Simulation summary

With HSE06+SOC, we obtain for conduction electrons in Ca3Sn2O7 (calcium tin oxide) (Cmcm) a Seebeck coefficient S at T = 900 K and doping concentration 1e+18 cm⁻³ of -527 μV K⁻¹, a Seebeck coefficient S at T = 900 K and doping concentration 1e+19 cm⁻³ of -330 μV K⁻¹ and a Seebeck coefficient S at T = 900 K and doping concentration 1e+20 cm⁻³ of -150 μV K⁻¹.

Calculations on holes in akimotoite (MgSiO3) (R-3) with HSE06+SOC yield a Seebeck coefficient S at T = 900 K and doping concentration 1e+18 cm⁻³ of 903 μV K⁻¹, a Seebeck coefficient S at T = 900 K and doping concentration 1e+19 cm⁻³ of 705 μV K⁻¹, a Seebeck coefficient S at T = 900 K and doping concentration 1e+20 cm⁻³ of 507 μV K⁻¹ and a Seebeck coefficient S at T = 900 K and doping concentration 1e+21 cm⁻³ of 309 μV K⁻¹.

Calculations on holes in strontium hexahydroxozincate (Sr2Zn(OH)6) (P2_1/c) with r2SCAN+SOC (remark: The holes are so heavy that they may hop rather than move in bands, which the calculation assumes) yield a Seebeck coefficient S at T = 900 K and doping concentration 1e+18 cm⁻³ of 785 μV K⁻¹, a Seebeck coefficient S at T = 900 K and doping concentration 1e+19 cm⁻³ of 587 μV K⁻¹, a Seebeck coefficient S at T = 900 K and doping concentration 1e+20 cm⁻³ of 388 μV K⁻¹ and a Seebeck coefficient S at T = 900 K and doping concentration 1e+21 cm⁻³ of 187 μV K⁻¹.

Calculations on conduction electrons in molybdic oxide (MoO3) (Cmcm) with r2SCAN+SOC (remark: The undoped crystal's own electrons and holes change the coefficient by 10 μV/K or more up to 10¹⁹ per cm³ at 600 K and up to 10²⁰ at 900 K, and the second set's often at heavier doping and lower temperature too. Those values hang on the gap, and on giving electrons and holes the same relaxation time. r2SCAN usually makes a gap too narrow. HSE06 gives these bands a gap of 1.10 eV) yield a Seebeck coefficient S at T = 900 K and doping concentration 1e+18 cm⁻³ of -175 μV K⁻¹, a Seebeck coefficient S at T = 900 K and doping concentration 1e+19 cm⁻³ of -189 μV K⁻¹, a Seebeck coefficient S at T = 900 K and doping concentration 1e+20 cm⁻³ of -186 μV K⁻¹ and a Seebeck coefficient S at T = 900 K and doping concentration 1e+21 cm⁻³ of -53 μV K⁻¹.